Calculated properties

In2Ga2STe5 (Cm, monoclinic), (100)-plane biaxial strain: +4.5% | r2SCAN | calculated lowest direct band-gap energy E_dir 0.356 eV